DFT results

LDA gives Ga2Al3As5 (Cm) (-0.8% uniaxial strain along [100]) a computed band gap E$_g$ of 1.33 eV.
HSE06 predicts that WMo$_3$O$_{12}$ (#8) (at 2 GPa) has a computed band gap E$_g$ of 2.35 eV.
HSE06 predicts that CdKSbBr$_6$ (#149) has a computed band gap E$_g$ of 3.73 eV.
r²SCAN gives Mn$_2$Sr$_2$OTe$_2$F$_2$ (#139) (on the lattice of Sr2Mn2OSe2F2) a computed band gap E$_g$ of 0.78 eV.
HSE06 gives Au$_6$As$_2$O$_6$SeS (#146) (on the lattice of Ag6As2O6SeS) a computed band gap E$_g$ of 2.07 eV.
HISS+SOC gives MgBeZn2Te4 (P3m1) a computed band gap E$_g$ of 2.65 eV.
mBJ gives Cu3YAl2O6 (C2/m) a computed band gap E$_g$ of 2.14 eV.
SCAN gives CoPtSi (#216) a computed band gap E$_g$ of 0.00 eV.
HISS gives ZrSeTe (#164) a computed band gap E$_g$ of 0.00 eV.
PBEsol gives LaBaNO (#160) (+1.5% biaxial strain in the (10-10) plane) a computed band gap E$_g$ of 0.99 eV.
HSE06+D3(BJ) gives 3R-MoS$_2$ a computed band gap E$_g$ of 1.28 eV.
HISS gives Sr2Ca2SiGeO8 (C2) a computed band gap E$_g$ of 6.54 eV.
r²SCAN+D3(BJ) predicts that BiAuSr$_2$O$_6$ (#12) has a computed band gap E$_g$ of 1.88 eV.
r²SCAN gives AgIr$_2$La$_2$ (#71) a computed band gap E$_g$ of 0.00 eV.
HSE06 predicts that ZrVAl2 (I4/mmm) (on the lattice of TiVAl2) has a computed band gap E$_g$ of 0.00 eV.
M06-SX predicts that Zn$_2$K$_3$RbAs$_2$H$_2$ (#6) (-2.4% uniaxial strain along [001]) has a computed band gap E$_g$ of 2.35 eV.